## hexagonal TaN in P-62m, no. 189, migration of the silver interstitial
r²SCAN results
net Bader charge of the Ag atom in the transition state: 0.05 e
transition-state silver magnetic moment: 0 μB
relaxation volume ΔV_rel at the transition state: 27.1 Å^3
closest Ag-N contact in the saddle-point configuration: 2.01 Å
closest Ag-Ta contact in the saddle-point configuration: 2.40 Å

## Ag interstitial in a-HfO₂, in the +2 charge state, mean over the most stable site of each cell
r²SCAN results
remark: a learned potential made the glass; charge or spin leaves the guest in some cells
Ag Bader charge: 0.85 e
net spin moment: 1 μB

## tetragonal Ta₄N₃ in I4/mmm, no. 139, migration of the silver interstitial, vacancy-ordered rock-salt structure
r²SCAN results
Bader charge on Ag in the most stable configuration: -1.03 e
μ(Ag) in the lowest-energy state: 0 μB
relaxation volume in the lowest-energy state: 17.2 Å^3
shortest Ag-Ta distance in the lowest-energy state: 2.42 Å
shortest Ag-N distance in the lowest-energy state: 3.06 Å

## extra silver atom in a bond-switched, ordinary-density glassy SiO₂ model, charge q = 0, average of all cells
r²SCAN results
remark: the glass is a bond-switching model
Bader charge of Ag at the highest-energy point of the migration path: 0.16 e
total magnetic moment at the transition state of migration: 1 μB
closest-atom distance from Ag in the transition-state configuration for migration: 2.56 Å
strain energy of the glass at the transition state of migration: 0.20 eV

## tetragonal TiTaN₂ in I4₁/amd, no. 141, added Ag atom, ordered alloy, substitutional on the N sublattice via kick-out of the host N
r²SCAN results
net Bader charge of silver: -0.62 e
local magnetic moment on Ag: 0 μB
V_rel: 27.9 Å^3
closest Ag-N contact: 1.98 Å
closest Ag-Ta contact: 2.41 Å
closest Ag-Ti contact: 2.46 Å

## orthorhombic RhSi in Pnma, no. 62, silver incorporated on the rhodium sublattice
r²SCAN results
net Bader charge of silver: -0.23 e
local magnetic moment on Ag: 0 μB
V_rel: 4.8 Å^3
closest Ag-Si contact: 2.49 Å
closest Ag-Rh contact: 2.80 Å

## HfB2 in P6/mmm, Ag migration by the vacancy mechanism, on Hf's site, paired with a vacancy of Hf
r²SCAN results
Bader charge on Ag in the most stable configuration: 0.25 e
μ(Ag) in the lowest-energy state: 0 μB
relaxation volume in the lowest-energy state: -0.6 Å^3
shortest Ag-B distance in the lowest-energy state: 2.33 Å
shortest Ag-Hf distance in the lowest-energy state: 2.92 Å